Calculated properties

crystal  case  method  remark  result
amorphous Ga-Zn oxide (Ga:Zn = 1:1)  O atom (bonded to 2 Ga and 2 Zn; to 2 Ga and 1 Zn without the defect; 2.60 Å from the defect) at interstitial H (charge -1; as H on metal; nearest metals Zn at 1.6 Å, Zn at 1.9 Å, Ga at 2.2 Å, Ga at 3.0 Å and Ga at 3.1 Å)  r2SCAN  such values missed their lab check; a learned potential made the glass; usually not the lowest form at this charge  quadrupole coupling C_Q of ¹⁷O 2.90 MHz; field-gradient asymmetry η 0.78
amorphous InGaZnO$_{4}$ quenched at 270 K/ps  O atom (bonded to 1 In, 1 Ga and 1 Zn; 3.12 Å from the defect) at an O vacancy holding one H (charge -1; as H on metal; the missing O was bonded to 1 In and 2 Ga; nearest metals Ga at 1.7 Å, Ga at 1.8 Å, In at 2.5 Å, Ga at 3.4 Å and Zn at 3.4 Å)  HSE06 on r2SCAN geometries  such values missed their lab check; a learned potential made the glass; metals trap two of the electrons, and in HSE06 such forms are almost never as stable as charge +1; includes a lasting rearrangement of the glass  quadrupole coupling C_Q of ¹⁷O 4.73 MHz